First-principles data

We ran r2SCAN on trigonal Y3P2Se [P-3m1, trigonal] and found that its V/N is 23.3 Å³/atom.